Simulation summary

Q: What does rev-vdW-DF2 give for TeOCl4 (space group I4/m) (on the lattice of WOCl4)?
A: The VRH shear modulus G is 16.17 GPa, the Young's modulus (Voigt–Reuss–Hill average) is 40.32 GPa and the isotropic Poisson ratio (VRH) is 0.247.

Q: What does PET-OMAD-S (machine-learned potential) give for Sr₂GaTe₄ (space group P2₁/m, No. 11)?
A: The VRH shear modulus G is 14.14 GPa, the Young's modulus (Voigt–Reuss–Hill average) is 36.31 GPa, the isotropic Poisson ratio (VRH) is 0.284, the polycrystalline P-wave velocity is 2.904 km s⁻¹, the speed of sound (shear waves, polycrystal) is 1.595 km s⁻¹ and the θ_D from the mean sound velocity is 166.3 K.

Task: estimate the EAM (force field) result for CoFe (space group P3̄m1, No. 164).
Answer: VRH shear modulus G 68.55 GPa, Young's modulus (Voigt–Reuss–Hill average) 183.4 GPa, elastic stiffness coefficient c11 326.7 GPa, elastic stiffness coefficient c12 137.4 GPa, elastic stiffness coefficient c13 101.0 GPa and elastic stiffness coefficient c33 360.8 GPa

Q: What does r2SCAN+D3(BJ) give for InOBr (indium oxybromide) (space group Pmmn, No. 59) (at the lattice parameters of TlOBr)?
A: The VRH shear modulus G is 16.57 GPa, the Young's modulus (Voigt–Reuss–Hill average) is 38.60 GPa and the isotropic Poisson ratio (VRH) is 0.165.

Task: estimate the rVV10 result for Sn2CdO2I2 (space group C2/m) (on the lattice of Pb2CdO2I2).
Answer: VRH shear modulus G 12.72 GPa, Young's modulus (Voigt–Reuss–Hill average) 32.56 GPa and isotropic Poisson ratio (VRH) 0.279

Q: What does MACE-MPA-0+D3(BJ) (machine-learned potential) give for CuCd2AlTe4 (space group I-42m)?
A: The VRH shear modulus G is 14.55 GPa, the Young's modulus (Voigt–Reuss–Hill average) is 39.56 GPa, the elastic stiffness coefficient c11 is 56.74 GPa, the elastic stiffness coefficient c12 is 39.71 GPa, the elastic stiffness coefficient c13 is 42.43 GPa and the elastic stiffness coefficient c33 is 60.19 GPa.

Task: estimate the SevenNet-0 (machine-learned potential) result for Ni₂AgCu₂In (space group P3m1, No. 156).
Answer: VRH shear modulus G 20.31 GPa, Young's modulus (Voigt–Reuss–Hill average) 57.90 GPa, elastic stiffness coefficient c11 181.2 GPa, elastic stiffness coefficient c12 115.8 GPa, elastic stiffness coefficient c13 93.33 GPa and elastic stiffness coefficient c33 194.9 GPa

Q: What does PET-OMAD-S (machine-learned potential) give for Pb5Ge6C (space group Pm) (remark: doubtful: it relaxed to a cell whose proportions differ from the given one's by over 8%)?
A: The VRH shear modulus G is 9.11 GPa, the Young's modulus (Voigt–Reuss–Hill average) is 25.24 GPa, the isotropic Poisson ratio (VRH) is 0.385, the polycrystalline P-wave velocity is 2.423 km s⁻¹, the speed of sound (shear waves, polycrystal) is 1.046 km s⁻¹ and the θ_D from the mean sound velocity is 120.9 K.

Task: estimate the PET-OMAD-S (machine-learned potential) result for Ga4Al3P4As3 (space group R3m).
Answer: VRH shear modulus G 40.68 GPa, Young's modulus (Voigt–Reuss–Hill average) 103.1 GPa, elastic stiffness coefficient c11 136.5 GPa, elastic stiffness coefficient c12 47.06 GPa, elastic stiffness coefficient c13 37.62 GPa and elastic stiffness coefficient c33 146.9 GPa

Task: estimate the MACE-MPA-0 (machine-learned potential) result for Ca₂PtSn (space group Cmc2₁, No. 36).
Answer: VRH shear modulus G 21.08 GPa, Young's modulus (Voigt–Reuss–Hill average) 55.64 GPa, isotropic Poisson ratio (VRH) 0.320, polycrystalline P-wave velocity 3.502 km s⁻¹, speed of sound (shear waves, polycrystal) 1.802 km s⁻¹ and θ_D from the mean sound velocity 204.9 K

Task: estimate the PET-OMat-S (machine-learned potential) result for Ti₃In₅ (space group Pmmm, No. 47).
Answer: VRH shear modulus G 39.05 GPa, Young's modulus (Voigt–Reuss–Hill average) 101.1 GPa, isotropic Poisson ratio (VRH) 0.295, polycrystalline P-wave velocity 4.283 km s⁻¹, speed of sound (shear waves, polycrystal) 2.311 km s⁻¹ and θ_D from the mean sound velocity 281.2 K

Task: estimate the PBEsol result for InGaMgO₄ (space group R3m, No. 160).
Answer: VRH shear modulus G 61.10 GPa, Young's modulus (Voigt–Reuss–Hill average) 162.5 GPa, elastic stiffness coefficient c11 242.2 GPa, elastic stiffness coefficient c12 133.6 GPa and elastic stiffness coefficient c13 111.2 GPa

Q: What does PET-OMat-S+D3(BJ) (machine-learned potential) give for MgCuInTe3 (space group Cm)?
A: The VRH shear modulus G is 15.09 GPa, the Young's modulus (Voigt–Reuss–Hill average) is 40.70 GPa, the isotropic Poisson ratio (VRH) is 0.348, the polycrystalline P-wave velocity is 3.512 km s⁻¹, the speed of sound (shear waves, polycrystal) is 1.694 km s⁻¹ and the θ_D from the mean sound velocity is 180.8 K.

Task: estimate the AM05+U result for half-Heusler ScNiSb (space group F4̄3m, No. 216).
Answer: VRH shear modulus G 70.08 GPa, Young's modulus (Voigt–Reuss–Hill average) 174.7 GPa, elastic stiffness coefficient c11 218.3 GPa, elastic stiffness coefficient c12 63.02 GPa, elastic stiffness coefficient c44 65.45 GPa and isotropic Poisson ratio (VRH) 0.246

Q: What does PET-OMat-S (machine-learned potential) give for Fe5Pt6Ni (space group Cmmm)?
A: The VRH shear modulus G is 83.55 GPa, the Young's modulus (Voigt–Reuss–Hill average) is 219.2 GPa, the isotropic Poisson ratio (VRH) is 0.311, the polycrystalline P-wave velocity is 4.509 km s⁻¹, the speed of sound (shear waves, polycrystal) is 2.359 km s⁻¹ and the θ_D from the mean sound velocity is 326.7 K.

Q: What does PET-OMat-S (machine-learned potential) give for WCu₂Zn (space group P4/mmm, No. 123)?
A: The VRH shear modulus G is 67.07 GPa, the Young's modulus (Voigt–Reuss–Hill average) is 175.7 GPa, the elastic stiffness coefficient c11 is 251.1 GPa, the elastic stiffness coefficient c12 is 110.5 GPa, the elastic stiffness coefficient c13 is 124.2 GPa and the elastic stiffness coefficient c33 is 180.1 GPa.